Relaxed structures from a DFT study of Sc on Mg's site next to Sc on Mg's site in MgO (Fm-3m)

They can include metastable forms and reference structures, such as a clean host or a free molecule. Learned potentials proposed many of the starting structures, and made any amorphous part.

A periodic cell (Mg78O80Sc2, charge +2), relaxed in HSE06:
160
Lattice="4.2019 8.4039 -8.4039 8.4039 8.4039 4.2019 8.4039 -8.4039 4.2019" pbc="T T T"
Mg 4.198 6.314 -6.3
O 6.302 6.306 -6.306
Mg 8.405 6.314 -6.3
Mg 6.302 8.408 -6.303
O 8.403 8.404 -6.302
Mg 12.608 0.004 -4.199
O 8.394 2.095 -4.207
Mg 10.517 2.104 -4.194
Mg 4.194 4.211 -4.194
O 6.301 4.201 -4.204
Mg 8.408 4.212 -4.193
O 10.503 4.201 -4.204
O 4.201 6.303 -4.203
Mg 6.303 6.313 -4.196
O 8.401 6.302 -4.203
Mg 10.492 6.295 -4.206
O 12.613 6.307 -4.197
O 6.3 8.405 -4.2
Mg 8.397 8.403 -4.205
O 10.504 8.406 -4.2
O 8.401 10.504 -4.202
Mg 10.476 10.506 -4.206
O 10.503 12.604 -4.203
Mg 12.564 12.649 -4.205
Mg 6.301 0 -2.074
O 8.4 0 -2.101
Mg 10.512 -0.001 -2.097
O 12.604 0 -2.102
O 2.103 2.1 -2.103
Mg 4.195 2.104 -2.092
O 6.302 2.098 -2.099
Mg 8.405 2.104 -2.095
O 10.502 2.1 -2.105
Mg 12.608 2.096 -2.105
O 14.706 2.099 -2.101
O 4.202 4.202 -2.101
Mg 6.302 4.209 -2.092
O 8.401 4.201 -2.102
Mg 10.497 4.196 -2.105
O 12.607 4.201 -2.102
Mg 14.706 4.173 -2.102
O 16.805 4.201 -2.1
O 6.3 6.305 -2.098
Mg 8.4 6.302 -2.102
O 10.504 6.305 -2.104
Mg 12.563 6.259 -2.1
O 14.706 6.308 -2.102
Mg 6.315 8.401 -2.11
O 8.401 8.404 -2.101
Mg 10.476 8.402 -2.101
O 12.619 8.407 -2.105
Sc 14.706 8.365 -2.063
O 16.793 8.407 -2.104
Mg 8.401 10.505 -2.101
O 10.504 10.502 -2.105
Mg 12.544 10.538 -2.069
O 14.706 10.493 -2.113
Mg 16.868 10.538 -2.068
Mg 10.492 12.614 -2.098
O 12.613 12.602 -2.108
Mg 14.706 12.66 -2.065
Mg 6.309 -2.095 0.003
O 8.405 -2.1 0.001
Mg 10.505 -2.108 -0.009
O 2.101 0.002 -0.001
Mg 4.199 0.004 0.004
O 6.304 0.001 0.004
Mg 8.402 -0.003 -0.006
O 10.505 0.002 -0.003
Mg 12.611 -0.003 -0.01
Mg 2.1 2.097 -0.001
O 4.202 2.1 0.001
Mg 6.294 2.102 -0.004
O 8.406 2.101 -0.001
Mg 10.505 2.101 -0.028
O 12.602 2.101 -0.001
Mg 14.713 2.096 -0.007
Mg 4.204 4.191 -0.003
O 6.303 4.202 0.003
Mg 8.4 4.205 -0.008
O 10.505 4.201 -0.004
Mg 12.605 4.197 -0.005
O 14.704 4.199 -0.001
Mg 16.807 4.195 0.003
Mg 6.315 6.295 -0.003
O 8.405 6.302 0
Mg 10.496 6.307 -0.005
O 12.611 6.308 -0.006
Mg 14.706 6.256 0.046
O 16.799 6.308 -0.006
Mg 18.908 6.307 0.004
Mg 8.406 8.403 0
O 10.505 8.405 -0.005
Mg 12.563 8.402 0.043
O 14.706 8.404 -0.006
Mg 16.848 8.401 0.043
O 18.907 8.405 -0.004
Mg 10.492 10.508 0.008
O 12.613 10.499 -0.006
O 10.507 12.604 -0.004
Mg 14.705 10.542 0.053
Mg 10.506 -0.037 2.048
Mg 6.315 -4.194 2.104
O 8.406 -4.202 2.101
Mg 10.504 -4.213 2.094
O 6.304 -2.1 2.102
Mg 8.399 -2.111 2.091
O 10.505 -2.1 2.102
Mg 12.612 -2.11 2.092
Mg 6.289 -0.003 2.092
O 8.413 0.006 2.106
O 12.597 0.006 2.106
Mg 4.198 2.096 2.098
O 6.303 2.1 2.104
Mg 8.363 2.103 2.057
O 10.505 2.1 2.106
Mg 12.647 2.103 2.058
O 14.705 2.1 2.105
Mg 6.302 4.198 2.096
O 8.411 4.196 2.106
Mg 10.504 4.248 2.054
O 12.599 4.197 2.106
Mg 14.714 4.197 2.106
O 16.806 4.202 2.1
O 6.303 6.305 2.101
Mg 8.403 6.31 2.097
O 10.506 6.305 2.101
Mg 12.605 6.308 2.105
O 14.705 6.304 2.104
Mg 16.811 6.299 2.108
O 18.908 6.303 2.097
O 8.405 8.404 2.1
Mg 10.497 8.409 2.108
O 12.608 8.404 2.101
O 8.403 -6.303 4.201
Mg 8.401 -4.213 4.198
O 10.505 -4.205 4.204
Mg 10.505 -2.156 4.165
O 12.597 -2.097 4.208
Mg 8.343 -0.034 4.168
O 10.504 0.012 4.214
Mg 12.666 -0.033 4.169
O 14.706 0.002 4.206
O 8.417 2.098 4.205
Sc 10.504 2.139 4.164
O 12.592 2.098 4.206
Mg 14.735 2.103 4.201
O 16.809 2.101 4.201
O 10.505 4.196 4.202
Mg 12.647 4.245 4.2
O 14.707 4.199 4.204
Mg 16.81 4.202 4.202
O 8.406 6.304 4.2
Mg 10.504 6.332 4.202
O 12.603 6.304 4.203
Mg 12.646 -2.145 6.306
Mg 14.734 -0.002 6.306
O 14.706 2.099 6.3
Mg 16.813 2.102 6.305
O 12.597 4.198 6.297

A periodic cell (Mg78O80Sc2, charge +1, net moment 1 μB), relaxed in HSE06:
160
Lattice="4.2019 8.4039 -8.4039 8.4039 8.4039 4.2019 8.4039 -8.4039 4.2019" pbc="T T T"
O 8.409 4.203 -6.298
O 6.29 6.292 -6.296
Mg 8.435 6.303 -6.283
Mg 6.302 8.437 -6.284
Mg 4.159 6.346 -6.246
Mg 12.576 0.048 -4.202
O 8.397 2.106 -4.201
Mg 10.496 2.111 -4.201
O 12.602 2.11 -4.202
O 2.102 4.204 -4.205
Mg 4.198 4.202 -4.182
O 6.302 4.202 -4.196
Mg 8.412 4.201 -4.191
O 10.504 4.205 -4.2
O 4.199 6.305 -4.198
Mg 6.303 6.305 -4.183
O 8.4 6.303 -4.204
Mg 10.509 6.302 -4.198
O 6.301 8.402 -4.204
Mg 8.403 8.404 -4.2
O 10.503 8.402 -4.204
O 8.402 10.504 -4.205
Mg 10.491 10.491 -4.203
O 10.48 12.611 -4.203
O 12.519 14.794 -4.203
Mg 6.304 0.002 -2.099
O 8.399 0.003 -2.099
Mg 10.492 0.012 -2.1
O 12.604 0.008 -2.096
O 2.101 2.107 -2.103
Mg 4.202 2.105 -2.099
O 6.3 2.101 -2.098
Mg 8.401 2.102 -2.101
O 10.502 2.105 -2.1
Mg 12.603 2.111 -2.099
O 14.706 2.106 -2.1
O 4.202 4.203 -2.1
Mg 6.302 4.201 -2.098
O 8.403 4.204 -2.101
Mg 10.507 4.202 -2.104
O 12.606 4.204 -2.101
Mg 14.706 4.205 -2.104
O 6.302 6.303 -2.102
Mg 8.404 6.305 -2.105
O 10.504 6.303 -2.103
Mg 12.607 6.301 -2.103
O 14.705 6.303 -2.101
Mg 6.304 8.404 -2.102
O 8.405 8.405 -2.104
Mg 10.503 8.402 -2.104
O 12.604 8.4 -2.1
Mg 14.708 8.396 -2.098
Mg 8.401 10.504 -2.104
O 10.51 10.511 -2.105
Mg 12.605 10.473 -2.082
O 14.705 10.499 -2.096
Mg 10.472 12.607 -2.083
O 12.616 12.618 -2.095
Mg 14.747 12.565 -2.043
Mg 6.317 -2.1 0.002
O 8.402 -2.101 0
Mg 10.492 -2.098 0.01
O 2.095 0.026 0
Mg 4.215 0.015 0
O 6.303 0.002 0.002
Mg 8.402 -0.002 -0.003
O 10.503 0 -0.002
Mg 12.603 0.01 0.01
Mg 2.1 2.119 0
O 4.203 2.104 0.001
Mg 6.303 2.102 -0.003
O 8.404 2.104 0.002
Mg 10.506 2.092 -0.011
O 12.606 2.103 0.001
Mg 14.707 2.105 0.002
Mg 4.197 4.204 -0.005
O 6.305 4.204 0.001
Mg 8.403 4.201 -0.02
O 10.507 4.202 -0.005
Mg 12.617 4.201 -0.011
O 14.707 4.204 -0.001
Mg 16.793 4.203 -0.003
Mg 6.293 6.305 -0.012
O 8.404 6.305 -0.006
Mg 10.507 6.305 -0.02
O 12.603 6.302 0.002
Mg 14.709 6.305 -0.004
O 16.8 6.308 -0.001
Mg 18.861 6.334 -0.001
Mg 8.403 8.414 -0.013
O 10.505 8.404 0
Mg 12.606 8.401 0.001
O 14.702 8.404 0.003
Mg 16.798 8.413 0.001
O 18.889 8.424 0
Mg 10.503 10.509 -0.002
O 12.605 10.507 0
Mg 14.707 10.496 0.012
Mg 10.546 4.161 2.043
Mg 8.362 6.345 2.042
Mg 6.31 -4.204 2.106
O 8.404 -4.2 2.1
Mg 10.502 -4.199 2.102
O 6.306 -2.101 2.103
Mg 8.404 -2.103 2.103
O 10.503 -2.102 2.1
Mg 12.602 -2.1 2.104
O 4.196 -0.004 2.098
Mg 6.304 -0.001 2.101
O 8.404 -0.004 2.099
Mg 10.507 -0.008 2.098
O 12.607 -0.002 2.099
Mg 4.2 2.104 2.1
O 6.307 2.107 2.103
Mg 8.404 2.069 2.081
O 10.505 2.094 2.095
Mg 12.618 2.091 2.099
O 14.71 2.1 2.098
Mg 6.271 4.203 2.08
O 8.415 4.214 2.093
O 12.613 4.202 2.096
Mg 14.713 4.199 2.098
O 16.805 4.203 2.1
O 6.296 6.304 2.095
O 10.493 6.292 2.094
Mg 12.637 6.303 2.082
O 14.709 6.304 2.101
Mg 16.8 6.307 2.103
O 18.901 6.304 2.105
O 8.404 8.412 2.095
Mg 10.504 8.437 2.082
O 12.599 8.4 2.104
Mg 8.403 -4.198 4.202
O 10.504 -4.2 4.201
O 8.403 -2.102 4.202
Mg 10.504 -2.103 4.201
O 12.605 -2.102 4.2
Mg 8.403 -0.016 4.201
O 10.508 -0.008 4.201
Mg 12.613 -0.008 4.2
O 14.712 -0.004 4.2
O 8.408 2.076 4.201
Mg 10.534 2.054 4.201
O 12.624 2.083 4.201
Mg 14.715 2.093 4.2
O 16.811 2.103 4.198
O 10.59 4.116 4.201
Sc 8.443 4.243 4.201
Mg 12.652 4.173 4.202
O 14.714 4.199 4.202
Mg 16.804 4.202 4.205
Sc 10.464 6.263 4.202
O 12.63 6.299 4.202
O 12.602 -4.2 6.3
Mg 12.597 -2.098 6.297
O 12.603 -0.001 6.303
Mg 14.696 0.011 6.299
Mg 12.615 2.092 6.306
O 14.708 2.103 6.302
Mg 16.805 2.111 6.299

A periodic cell (Mg78O80Sc2, net moment 2 μB), relaxed in HSE06:
160
Lattice="4.2019 8.4039 -8.4039 8.4039 8.4039 4.2019 8.4039 -8.4039 4.2019" pbc="T T T"
O 8.416 4.2 -6.287
Mg 4.176 6.329 -6.262
Mg 8.417 6.303 -6.292
Mg 6.302 8.419 -6.293
O 6.309 6.312 -6.238
Mg 12.573 0.054 -4.202
O 8.395 2.108 -4.198
Mg 10.492 2.112 -4.2
O 12.597 2.116 -4.201
Mg 4.197 4.201 -4.183
O 6.305 4.198 -4.187
Mg 8.407 4.204 -4.193
O 10.506 4.206 -4.197
Mg 12.605 4.205 -4.201
O 4.194 6.31 -4.189
Mg 6.304 6.307 -4.183
O 8.409 6.305 -4.194
Mg 10.506 6.305 -4.199
O 6.304 8.411 -4.196
Mg 8.406 8.408 -4.202
O 10.505 8.405 -4.204
O 8.406 10.506 -4.205
Mg 10.514 10.516 -4.205
O 10.468 12.625 -4.204
O 12.45 14.862 -4.202
Mg 6.3 0 -2.096
O 8.396 0.002 -2.098
Mg 10.495 0.008 -2.1
O 12.601 0.015 -2.087
O 2.099 2.107 -2.103
Mg 4.2 2.099 -2.096
O 6.299 2.099 -2.098
Mg 8.4 2.1 -2.1
O 10.502 2.105 -2.1
Mg 12.605 2.108 -2.096
O 14.707 2.107 -2.098
O 4.198 4.202 -2.099
Mg 6.301 4.2 -2.099
O 8.404 4.203 -2.101
Mg 10.508 4.202 -2.102
O 12.609 4.204 -2.103
Mg 14.708 4.204 -2.103
O 6.301 6.304 -2.102
Mg 8.405 6.307 -2.104
O 10.507 6.305 -2.104
Mg 12.609 6.304 -2.103
O 14.707 6.303 -2.104
Mg 6.306 8.406 -2.103
O 8.407 8.408 -2.105
Mg 10.506 8.408 -2.106
O 12.606 8.4 -2.1
Mg 14.707 8.399 -2.097
Mg 8.406 10.507 -2.107
O 10.508 10.51 -2.106
Mg 12.606 10.492 -2.093
O 14.708 10.492 -2.087
Mg 10.491 12.608 -2.094
Mg 14.73 12.582 -2.059
O 12.597 12.6 -2.036
O 10.497 -4.2 0.006
Mg 6.308 -2.101 0.003
O 8.399 -2.101 0.003
Mg 10.495 -2.099 0.007
O 2.082 0.038 0.001
Mg 4.191 -0.009 0.002
O 6.3 0 0.003
Mg 8.4 -0.001 -0.001
O 10.501 -0.001 -0.001
Mg 12.605 0.008 0.007
Mg 2.099 2.11 0.001
O 4.201 2.101 0.001
Mg 6.3 2.099 -0.001
O 8.402 2.096 -0.007
Mg 10.505 2.095 -0.008
O 12.608 2.104 0
Mg 14.71 2.103 0
Mg 4.199 4.202 -0.004
O 6.296 4.202 -0.009
Mg 8.402 4.2 -0.02
O 10.512 4.197 -0.014
Mg 12.615 4.202 -0.008
O 14.711 4.204 -0.004
Mg 16.801 4.204 -0.004
Mg 6.298 6.303 -0.01
O 8.4 6.308 -0.016
Mg 10.509 6.306 -0.02
O 12.612 6.303 -0.007
Mg 14.707 6.305 -0.002
O 16.794 6.312 -0.002
Mg 18.855 6.337 -0.001
Mg 8.406 8.411 -0.01
O 10.506 8.411 -0.009
Mg 12.604 8.402 0.001
O 14.702 8.403 0.005
Mg 16.795 8.417 0.001
O 18.871 8.441 0
Mg 10.505 10.508 -0.002
O 12.604 10.5 0.008
Mg 14.703 10.5 0.01
O 8.396 4.195 2.035
O 10.512 6.311 2.035
Mg 6.308 -4.202 2.108
O 8.403 -4.2 2.103
Mg 10.501 -4.201 2.102
O 6.306 -2.101 2.107
Mg 8.402 -2.101 2.102
O 10.501 -2.101 2.102
Mg 12.602 -2.099 2.102
O 4.2 0 2.099
Mg 6.302 0.001 2.101
O 8.403 -0.004 2.098
Mg 10.505 -0.005 2.095
O 12.607 -0.002 2.099
Mg 4.202 2.102 2.1
O 6.304 2.103 2.102
Mg 8.404 2.088 2.091
O 10.508 2.088 2.086
Mg 12.615 2.095 2.099
O 14.713 2.101 2.097
Mg 6.289 4.203 2.09
Mg 10.53 4.178 2.059
O 12.621 4.2 2.087
Mg 14.713 4.201 2.096
O 16.804 4.204 2.101
O 6.289 6.306 2.085
Mg 8.38 6.328 2.058
Mg 12.619 6.302 2.093
O 14.709 6.303 2.1
Mg 16.8 6.306 2.105
O 18.893 6.307 2.114
O 8.401 8.418 2.086
Mg 10.503 8.418 2.092
O 12.602 8.401 2.105
O 10.503 -4.2 4.201
O 8.404 -2.101 4.202
Mg 10.505 -2.102 4.2
O 12.604 -2.103 4.196
Mg 8.405 -0.007 4.2
O 10.512 -0.013 4.2
Mg 12.617 -0.01 4.2
O 14.714 -0.006 4.197
Mg 10.537 2.049 4.201
O 8.421 2.065 4.2
O 12.642 2.066 4.201
Mg 14.718 2.09 4.2
O 16.811 2.103 4.196
O 10.659 4.048 4.202
Mg 12.658 4.17 4.202
O 14.72 4.194 4.203
Mg 16.807 4.202 4.203
Sc 8.512 4.311 4.201
Sc 10.396 6.195 4.202
O 12.641 6.285 4.204
O 12.601 -4.2 6.296
Mg 12.6 -2.099 6.295
O 12.602 -0.002 6.302
Mg 14.701 0.007 6.301
Mg 12.611 2.096 6.304
O 14.709 2.105 6.303
Mg 16.807 2.108 6.298

A periodic cell (Mg78O80Sc2, charge +2), relaxed in DD-r2SCAN (33.3% exact exchange):
160
Lattice="4.1658 8.3316 -8.3316 8.3316 8.3316 4.1658 8.3316 -8.3316 4.1658" pbc="T T T"
Mg 4.162 6.26 -6.245
O 6.247 6.252 -6.25
Mg 8.332 6.26 -6.244
Mg 6.247 8.336 -6.247
O 8.33 8.332 -6.247
Mg 12.499 0.005 -4.162
O 8.321 2.077 -4.169
Mg 10.427 2.086 -4.156
Mg 4.158 4.175 -4.156
O 6.246 4.166 -4.165
Mg 8.335 4.176 -4.155
O 10.411 4.165 -4.166
O 4.164 6.249 -4.165
O 8.328 6.248 -4.165
Mg 10.4 6.241 -4.168
Mg 6.248 6.259 -4.158
O 12.504 6.252 -4.159
O 6.245 8.333 -4.163
Mg 8.324 8.331 -4.168
O 10.412 8.333 -4.163
O 8.328 10.414 -4.164
Mg 10.385 10.416 -4.169
O 10.412 12.496 -4.166
Mg 12.455 12.542 -4.168
Mg 6.246 0 -2.055
O 8.328 0 -2.081
Mg 10.421 -0.001 -2.078
O 12.495 0.001 -2.083
O 2.084 2.082 -2.084
Mg 4.158 2.086 -2.072
O 6.247 2.081 -2.079
Mg 8.332 2.086 -2.076
O 10.411 2.082 -2.086
Mg 12.499 2.079 -2.086
O 14.579 2.081 -2.082
Mg 14.579 4.137 -2.083
O 4.165 4.165 -2.081
Mg 6.247 4.173 -2.073
O 8.328 4.165 -2.083
Mg 10.406 4.16 -2.086
O 12.497 4.164 -2.083
O 16.66 4.164 -2.081
Mg 8.327 6.248 -2.083
Mg 12.454 6.204 -2.081
O 14.578 6.248 -2.082
O 6.245 6.251 -2.078
O 10.412 6.251 -2.084
Mg 6.26 8.329 -2.09
O 8.328 8.332 -2.082
Mg 10.385 8.33 -2.081
O 12.504 8.335 -2.086
O 16.653 8.335 -2.085
Mg 8.328 10.415 -2.082
O 10.412 10.413 -2.085
O 14.579 10.407 -2.09
Mg 10.4 12.506 -2.079
O 12.503 12.494 -2.089
Sc 14.579 8.293 -2.043
Mg 12.433 10.448 -2.049
Mg 16.725 10.448 -2.048
Mg 14.579 12.553 -2.045
Mg 6.255 -2.077 0.005
O 8.333 -2.082 0.002
Mg 10.414 -2.09 -0.008
O 2.082 0.002 0.001
Mg 4.162 0.005 0.005
O 6.249 0.001 0.005
Mg 8.329 -0.003 -0.005
O 10.414 0.002 -0.002
Mg 12.502 -0.003 -0.009
Mg 2.081 2.079 0.001
O 4.165 2.083 0.002
Mg 6.24 2.084 -0.003
O 8.333 2.083 0
Mg 10.414 2.083 -0.026
O 12.494 2.083 0
Mg 14.586 2.078 -0.006
Mg 4.167 4.155 -0.002
O 6.248 4.166 0.005
Mg 8.327 4.169 -0.007
O 10.414 4.166 -0.003
Mg 12.496 4.161 -0.004
O 14.577 4.162 0.001
Mg 16.662 4.159 0.004
Mg 6.26 6.24 -0.002
O 8.332 6.248 0.002
Mg 14.579 6.201 0.048
Mg 10.405 6.253 -0.004
O 12.502 6.254 -0.004
O 16.654 6.254 -0.005
Mg 18.745 6.253 0.005
Mg 8.333 8.331 0.001
O 10.413 8.333 -0.003
Mg 12.453 8.33 0.045
O 14.578 8.332 0.001
Mg 16.703 8.329 0.046
O 18.744 8.333 -0.002
Mg 10.4 10.418 0.009
O 12.504 10.409 -0.004
O 10.416 12.495 -0.002
Mg 14.578 10.452 0.055
Mg 10.415 -0.037 2.03
Mg 8.289 2.085 2.039
Mg 12.539 2.085 2.04
Mg 10.413 4.213 2.037
Mg 6.26 -4.158 2.088
O 8.333 -4.165 2.084
Mg 10.413 -4.176 2.078
O 6.249 -2.082 2.086
Mg 8.326 -2.093 2.074
O 10.414 -2.083 2.084
Mg 12.503 -2.092 2.075
Mg 6.234 -0.003 2.075
O 8.339 0.006 2.088
O 12.488 0.006 2.089
Mg 4.161 2.078 2.081
O 6.248 2.082 2.087
O 10.414 2.083 2.084
O 14.579 2.082 2.088
Mg 6.247 4.162 2.08
O 8.338 4.16 2.09
O 12.49 4.161 2.089
Mg 14.587 4.161 2.089
O 16.66 4.167 2.083
O 6.249 6.25 2.085
O 14.578 6.249 2.088
Mg 16.665 6.245 2.092
O 18.744 6.249 2.08
Mg 8.33 6.256 2.081
O 10.415 6.252 2.084
Mg 12.496 6.254 2.089
O 8.333 8.332 2.083
Mg 10.406 8.337 2.091
O 12.498 8.332 2.085
Mg 10.414 -2.138 4.13
Mg 8.268 -0.034 4.133
Mg 12.559 -0.034 4.134
Sc 10.414 2.122 4.128
O 8.331 -6.249 4.166
Mg 8.328 -4.177 4.163
O 10.414 -4.169 4.169
O 12.489 -2.079 4.174
O 10.413 0.008 4.175
O 14.58 0.002 4.17
O 8.339 2.08 4.17
O 12.488 2.08 4.171
Mg 14.608 2.085 4.166
O 16.664 2.083 4.167
O 10.414 4.167 4.167
Mg 12.539 4.211 4.166
O 14.58 4.164 4.169
Mg 16.665 4.166 4.167
O 8.332 6.251 4.166
Mg 10.413 6.278 4.167
O 12.495 6.251 4.168
O 14.58 2.081 6.248
O 12.489 4.162 6.244
Mg 12.538 -2.128 6.253
Mg 14.607 -0.002 6.253
Mg 16.668 2.084 6.252

A periodic cell (Mg78O80Sc2, charge +1, net moment 1 μB), relaxed in DD-r2SCAN (33.3% exact exchange):
160
Lattice="4.1658 8.3316 -8.3316 8.3316 8.3316 4.1658 8.3316 -8.3316 4.1658" pbc="T T T"
O 8.326 8.327 -6.25
O 8.338 4.165 -6.242
O 6.235 6.237 -6.236
Mg 8.363 6.248 -6.227
Mg 4.121 6.292 -6.188
Mg 6.247 8.364 -6.228
Mg 8.329 10.417 -6.249
Mg 12.465 0.05 -4.165
O 8.325 2.088 -4.164
Mg 10.405 2.093 -4.164
O 12.493 2.093 -4.165
O 2.084 4.168 -4.167
O 6.248 4.164 -4.158
Mg 8.34 4.164 -4.153
O 10.414 4.168 -4.163
Mg 12.497 4.169 -4.165
O 8.328 6.248 -4.166
Mg 10.418 6.247 -4.161
O 12.497 6.247 -4.165
O 4.162 6.251 -4.159
O 6.247 8.33 -4.167
Mg 8.33 8.331 -4.163
O 10.412 8.329 -4.167
O 8.33 10.413 -4.168
Mg 10.4 10.4 -4.166
O 10.388 12.504 -4.166
O 12.403 14.674 -4.165
Mg 4.162 4.165 -4.145
Mg 6.248 6.25 -4.145
Mg 6.25 0.001 -2.08
O 8.327 0.002 -2.08
Mg 10.401 0.012 -2.08
O 12.495 0.008 -2.077
O 2.083 2.088 -2.084
Mg 4.166 2.086 -2.08
O 6.246 2.082 -2.079
Mg 8.329 2.083 -2.082
O 10.412 2.086 -2.082
Mg 12.494 2.092 -2.079
O 14.579 2.088 -2.081
O 4.165 4.166 -2.081
Mg 6.248 4.164 -2.079
O 8.331 4.167 -2.082
Mg 10.417 4.165 -2.085
O 12.498 4.167 -2.082
Mg 14.579 4.169 -2.085
O 6.248 6.248 -2.083
O 10.414 6.248 -2.084
Mg 12.499 6.246 -2.084
O 14.578 6.248 -2.082
Mg 8.331 6.25 -2.086
Mg 6.25 8.331 -2.083
O 8.333 8.333 -2.086
Mg 10.413 8.329 -2.085
O 12.496 8.326 -2.081
Mg 14.582 8.322 -2.079
O 16.66 8.33 -2.082
Mg 8.329 10.413 -2.085
O 10.42 10.42 -2.086
Mg 12.497 10.382 -2.063
O 14.579 10.406 -2.076
Mg 10.382 12.498 -2.064
O 12.509 12.51 -2.07
Mg 14.622 12.454 -2.022
Mg 6.262 -2.083 0.003
O 8.33 -2.084 0.002
Mg 10.402 -2.081 0.012
O 2.076 0.027 0.001
Mg 4.179 0.015 0.002
O 6.249 0.002 0.003
Mg 8.33 -0.003 -0.002
O 10.413 -0.001 -0.001
Mg 12.494 0.01 0.011
Mg 2.082 2.1 0.001
O 4.167 2.085 0.002
Mg 6.249 2.084 -0.002
O 8.332 2.085 0.002
Mg 10.416 2.073 -0.01
O 12.498 2.084 0.002
Mg 14.581 2.086 0.003
Mg 4.161 4.167 -0.004
O 6.251 4.167 0.001
Mg 8.331 4.164 -0.019
O 10.417 4.164 -0.006
Mg 12.509 4.164 -0.011
O 14.581 4.167 -0.001
Mg 16.648 4.166 -0.002
Mg 10.417 6.25 -0.02
O 12.495 6.247 0.002
Mg 14.582 6.25 -0.003
Mg 6.239 6.25 -0.012
O 8.331 6.251 -0.007
O 16.654 6.253 0
Mg 18.696 6.281 -0.001
Mg 8.331 8.342 -0.013
O 10.414 8.331 0
Mg 12.498 8.328 0.002
O 14.575 8.33 0.004
Mg 16.652 8.341 0.002
O 18.724 8.353 0.001
Mg 10.413 10.418 -0.001
O 12.496 10.415 0.001
Mg 14.58 10.405 0.014
Mg 10.458 4.122 2.024
Mg 8.289 6.292 2.023
Mg 6.257 -4.168 2.089
O 8.332 -4.165 2.083
Mg 10.411 -4.163 2.085
O 6.252 -2.084 2.086
Mg 8.331 -2.086 2.086
O 10.413 -2.084 2.083
Mg 12.493 -2.083 2.086
Mg 6.25 -0.002 2.084
O 8.331 -0.005 2.082
Mg 10.416 -0.009 2.08
O 12.499 -0.003 2.083
O 6.253 2.088 2.086
Mg 8.332 2.05 2.063
O 10.415 2.075 2.078
Mg 12.51 2.071 2.081
O 14.584 2.081 2.081
Mg 6.216 4.166 2.062
O 8.344 4.178 2.071
O 12.505 4.165 2.078
Mg 14.587 4.162 2.08
O 16.66 4.166 2.083
O 6.241 6.249 2.077
O 10.402 6.237 2.071
Mg 12.529 6.248 2.065
O 14.582 6.248 2.084
O 18.737 6.25 2.088
Mg 16.655 6.252 2.087
O 8.332 8.34 2.077
O 12.49 8.326 2.087
Mg 10.414 8.364 2.064
O 10.414 -4.164 4.166
Mg 10.414 -2.086 4.166
O 12.497 -2.085 4.164
Mg 8.331 -0.017 4.166
O 10.418 -0.01 4.166
Mg 12.505 -0.01 4.165
O 14.586 -0.005 4.165
Mg 10.446 2.033 4.166
O 8.337 2.056 4.166
O 12.518 2.062 4.166
Mg 14.59 2.074 4.165
O 16.667 2.084 4.162
O 10.507 4.072 4.166
Mg 12.546 4.133 4.167
Sc 8.375 4.209 4.166
O 14.588 4.161 4.167
Mg 16.66 4.165 4.17
Sc 10.37 6.205 4.167
O 12.522 6.243 4.167
O 12.493 -4.165 6.247
Mg 12.488 -2.08 6.244
Mg 14.57 0.011 6.246
O 14.582 2.085 6.249
Mg 16.661 2.092 6.246
Mg 12.507 2.072 6.253
